DFT results

We ran mBEEF on IrCoSi2 [No. 31] (using the IrPdSi2 cell parameters) and found that its theoretical E_gap is 0.00 eV.